DFT results

- an O vacancy near the interface of orthorhombic HfO2(100) on amorphous SiO2, 4.6 Å into the amorphous SiO2 from interface 2, at a site bonded to 2 Si: HSE06 (remark: one site in one model; a metastable level; this method missed its lab check) E(+1/0) − Ev, orthorhombic HfO2 0.74 eV, EC − ε(+1/0) for orthorhombic HfO2 5.29 eV, thermodynamic transition level ε(+1/0) relative to the valence band maximum of amorphous SiO2 1.24 eV, separation between the amorphous SiO2 conduction-band edge and the +1/0 trap level, EC − Et 6.24 eV
- wurtzite GaN (P63mc), Al on Ga's site next to a vacancy of Ga, net spin 1 μB at charge -2 and 0 μB at charge -3: r2SCAN (remark: such values missed their lab check) emission linewidth at 0 K for hole capture by the -3 charge state 0.29 eV
- titanium diboride (P6/mmm, hexagonal), interstitial Cl (Cl_i) diffusion, in the fastest direction, within the (001) plane: RPBE + harmonic transition-state theory on rescaled r²SCAN geometries and vibrations (remark: not checked against measurements; the barrier for three-dimensional diffusion is at rougher settings; one hop wasn't confirmed by a DFT saddle, so a barrier may be higher; most of the impurity would be trapped at vacancies, so a measured diffusivity would be lower) log₁₀ D (D in m²/s) at 100 °C -21.3, log₁₀ D (D in m²/s) at 400 °C -14.7, log₁₀ D (D in m²/s) at 800 °C -11.6, effective activation energy of diffusivity, −kB d(ln D)/d(1/T), at 400 °C 1.10 eV, common logarithm of the diffusion frequency factor D₀ in m²/s at 400 °C -6.4
- A-type lanthanum sesquioxide, V_La–Hf_La, charge -3, spin 1/2, about C1 symmetry, nucleus: La with 7 O at 2.33 to 2.75 Å, 6.8 Å from the atom with the most spin: r²SCAN on HSE06 geometries (remark: not fully relaxed; probably depends on the cell's size) ∫(ρ↑ − ρ↓) dV over the atom's Voronoi cell 0.006 electrons
- Al(acac)(CH3)2 on the Cu(111) surface, acac: acetylacetonate: rev-vdW-DF2 (remark: this method missed its lab check) Ead (negative = bound) -0.72 eV, formation energy referenced to solid Al and gas-phase CH4, H2O and H2 3.95 eV
- an adatom of Ni on free-standing monolayer SnS (puckered): r²SCAN+rVV10 (remark: the same atoms are lower as another defect; such values missed their lab check) E(0/+1) - E_VBM 0.50 eV, E_CBM - E(0/+1) 1.36 eV, (+1/0) charge transition level relative to the vacuum level -4.45 eV
- rearranged form of α-cristobalite SiO2(101) with NH2, after replacing 2.5 NH2 per nm² by F, reaction NH2(surface) + HF(g) → F(surface) + NH3(g), 1.63 nm² cell: HSE06//r²SCAN+rVV10 (remark: not checked against measurements; the surface is metastable, as it has a lower form) mean energy of reaction for building up this coverage from zero -0.86 eV, mean energy of reaction for raising the coverage from 1.2 per nm² to this value -0.85 eV
- sphalerite-structure AlN:(Mg,Ge) with 12.5 at.% Mg and 12.5 at.% Ge relative to all cations, stress-free, one quasi-random Al36Mg6Ge6N48 cell: r²SCAN+rVV10 volume/cation 21.44 Å3